a-In–Ga–Zn–O with cation ratio In:Ga:Zn = 4:1:1, In atom (bonded to 6 O; 2.76 Å from the defect) at interstitial H (charge +1; as a hydroxyl; nearest metals In at 2.5 Å, In at 2.5 Å, In at 2.8 Å, In at 3.0 Å and In at 3.3 Å) by LAK on r2SCAN geometries (remark: such values missed their lab check, which had only other elements; a learned potential made the glass) -> ¹¹⁵In nuclear quadrupole coupling constant (C_Q) 186 MHz
a-In-Ga-O (cation ratio In:Ga = 2:1), In atom (bonded to 6 O at 2.06 to 2.39 Å), undefected host, quenched structure no. 7 by LAK on r2SCAN geometries (remark: such values missed their lab check, which had only other elements; a learned potential made the glass; the sign means little, as η is near 1) -> ¹¹⁵In nuclear quadrupole coupling constant (C_Q) 263 MHz
a-In–Ga–Zn–O with cation ratio In:Ga:Zn = 3:1:1, In atom (bonded to 6 O at 2.08 to 2.65 Å), undefected host, quenched structure no. 6 by LAK on r2SCAN geometries (remark: such values missed their lab check, which had only other elements; a learned potential made the glass) -> ¹¹⁵In nuclear quadrupole coupling constant (C_Q) -251 MHz
amorphous In-Ga-Zn oxide (In:Ga:Zn = 10:1:1), In atom (with a share of the trapped electrons; neighbours O at 2.06, 2.21, 2.22, 2.24 and 2.29 Å; nearest metal In at 3.03 Å; 2.75 Å from the defect) at interstitial H (charge -1; as a hydroxyl; nearest metals Zn at 2.5 Å, In at 2.6 Å, In at 2.8 Å, In at 2.9 Å and In at 3.3 Å) by HSE06 on r2SCAN geometries (remark: such values missed their lab check, which had only other elements; a learned potential made the glass; it may ionize in a larger cell; metals trap two of the electrons, and in HSE06 such forms are almost never as stable as charge +1) -> ¹¹⁵In nuclear quadrupole coupling constant (C_Q) 192 MHz, asymmetry parameter of the nuclear quadrupole interaction 0.83
a-In-Zn-O (cation ratio In:Zn = 5:1), In atom (bonded to 5 O at 2.07 to 2.28 Å) (the lower in coupling of 2 such), undefected host, quenched structure no. 6 by LAK on r2SCAN geometries (remark: such values missed their lab check, which had only other elements; a learned potential made the glass) -> ¹¹⁵In nuclear quadrupole coupling constant (C_Q) -226 MHz
In$_{2}$O$_{3}$ in the amorphous phase, In atom (bonded to 6 O; 3.95 Å from the defect) at an O vacancy (charge 0; the missing O was bonded to 4 In; nearest metals In at 1.9 Å, In at 2.0 Å, In at 2.4 Å, In at 2.5 Å and In at 3.6 Å) by LAK on r2SCAN geometries (remark: such values missed their lab check, which had only other elements; a learned potential made the glass; it may ionize in a larger cell) -> ¹¹⁵In nuclear quadrupole coupling constant (C_Q) -98 MHz
a-In–Ga–Zn–O with cation ratio In:Ga:Zn = 3:2:1, In atom (bonded to 6 O; 3.73 Å from the defect) at an O vacancy holding two H (charge 0; as two H on metals; the missing O was bonded to 3 In and 1 Ga; nearest metals In at 2.1 Å, Ga at 2.2 Å, In at 2.4 Å, In at 2.4 Å and Ga at 3.7 Å) by r2SCAN (remark: such values missed their lab check, which had only other elements; a learned potential made the glass) -> ¹¹⁵In nuclear quadrupole coupling constant (C_Q) -228 MHz, asymmetry parameter of the nuclear quadrupole interaction 0.41
a-In-Ga-O (cation ratio In:Ga = 1:1), In atom (bonded to 5 O at 2.06 to 2.35 Å), undefected host, quenched structure no. 5 by r2SCAN with semicore states (remark: such values missed their lab check, which had only other elements; a learned potential made the glass) -> ¹¹⁵In nuclear quadrupole coupling constant (C_Q) 147 MHz
amorphous In-Zn oxide (In:Zn = 2:1), In atom (bonded to 5 O; 3.72 Å from the defect) at an O vacancy holding two H (charge +2; as one H on metal and a hydroxyl; the missing O was bonded to 4 In; nearest metals In at 1.9 Å, In at 2.0 Å, In at 2.4 Å, In at 2.6 Å and In at 3.3 Å) by r2SCAN (remark: such values missed their lab check, which had only other elements; a learned potential made the glass; includes a lasting rearrangement of the glass) -> ¹¹⁵In nuclear quadrupole coupling constant (C_Q) -170 MHz, asymmetry parameter of the nuclear quadrupole interaction 0.53
a-In–Ga–Zn–O with cation ratio In:Ga:Zn = 2:1:3, In atom (bonded to 4 O; 3.95 Å from the defect) at an O vacancy (charge +2; the missing O was bonded to 3 In and 1 Ga; nearest metals In at 2.2 Å, In at 2.3 Å, In at 2.5 Å, Ga at 2.6 Å and Ga at 3.1 Å) by HSE06 on r2SCAN geometries (remark: such values missed their lab check, which had only other elements; a learned potential made the glass) -> ¹¹⁵In nuclear quadrupole coupling constant (C_Q) 291 MHz
a-In-Ga-O (cation ratio In:Ga = 3:1), In atom (bonded to 6 O; 2.66 Å from the defect) at an O vacancy (charge 0; the missing O was bonded to 2 In and 2 Ga; nearest metals Ga at 1.5 Å, Ga at 1.7 Å, In at 2.5 Å, In at 2.7 Å and In at 3.6 Å) by r2SCAN (remark: such values missed their lab check, which had only other elements; a learned potential made the glass) -> ¹¹⁵In nuclear quadrupole coupling constant (C_Q) 252 MHz, asymmetry parameter of the nuclear quadrupole interaction 0.55
a-In-Zn-O (cation ratio In:Zn = 1:1), In atom (neighbours O at 2.10, 2.11, 2.12, 2.15 and 2.17 Å; nearest metal Zn at 3.09 Å; 2.48 Å from the defect) at an O vacancy (charge +2; the missing O was bonded to 3 In and 1 Zn; nearest metals In at 2.0 Å, Zn at 2.2 Å, In at 2.4 Å, In at 2.5 Å and In at 3.5 Å) by HSE06 on r2SCAN geometries (remark: such values missed their lab check, which had only other elements; a learned potential made the glass) -> ¹¹⁵In nuclear quadrupole coupling constant (C_Q) 183 MHz, asymmetry parameter of the nuclear quadrupole interaction 0.66
amorphous In-Ga-Zn oxide (In:Ga:Zn = 5:1:6), In atom (bonded to 6 O at 2.07 to 2.34 Å), defect-free, quenched sample 7 by LAK on r2SCAN geometries (remark: such values missed their lab check, which had only other elements; a learned potential made the glass) -> ¹¹⁵In nuclear quadrupole coupling constant (C_Q) 185 MHz
amorphous InGaZnO$_{4}$ generated with a cooling rate of 3 K/ps, In atom (bonded to 5 O; 3.29 Å from the defect) at an O vacancy (charge +2; the missing O was bonded to 1 In and 1 Ga; nearest metals In at 2.3 Å, Zn at 2.9 Å, Ga at 3.1 Å, In at 3.2 Å and In at 3.3 Å) by HSE06 on r2SCAN geometries (remark: such values missed their lab check, which had only other elements; a learned potential made the glass; includes a lasting rearrangement of the glass) -> ¹¹⁵In nuclear quadrupole coupling constant (C_Q) -213 MHz
a-In-Zn-O (cation ratio In:Zn = 1:2), In atom (bonded to 5 O at 2.05 to 2.39 Å), undefected host, quenched structure no. 6 by LAK on r2SCAN geometries (remark: such values missed their lab check, which had only other elements; a learned potential made the glass) -> ¹¹⁵In nuclear quadrupole coupling constant (C_Q) 250 MHz
amorphous In-Ga-Zn oxide (In:Ga:Zn = 2:3:1), In atom (bonded to 5 O at 2.08 to 2.27 Å), defect-free, quenched sample 7 by LAK on r2SCAN geometries (remark: such values missed their lab check, which had only other elements; a learned potential made the glass) -> ¹¹⁵In nuclear quadrupole coupling constant (C_Q) 317 MHz
a-In-Ga-O (cation ratio In:Ga = 1:5), In atom (bonded to 5 O; 3.61 Å from the defect) at an O vacancy holding one H (charge -1; as H on metal; the missing O was bonded to 3 Ga; nearest metals Ga at 2.0 Å, Ga at 2.2 Å, Ga at 2.2 Å, Ga at 3.4 Å and In at 3.5 Å) by LAK on r2SCAN geometries (remark: such values missed their lab check, which had only other elements; a learned potential made the glass; it may ionize in a larger cell; metals trap two of the electrons, and in HSE06 such forms are almost never as stable as charge +1) -> ¹¹⁵In nuclear quadrupole coupling constant (C_Q) -287 MHz
amorphous In-Zn oxide (In:Zn = 1:3), In atom (bonded to 5 O; 3.42 Å from the defect) at an O vacancy (charge +2; the missing O was bonded to 2 In and 2 Zn; nearest metals Zn at 2.1 Å, Zn at 2.5 Å, In at 2.5 Å, Zn at 2.9 Å and In at 2.9 Å) by LAK on r2SCAN geometries (remark: such values missed their lab check, which had only other elements; a learned potential made the glass; includes a lasting rearrangement of the glass; the sign means little, as η is near 1) -> ¹¹⁵In nuclear quadrupole coupling constant (C_Q) 214 MHz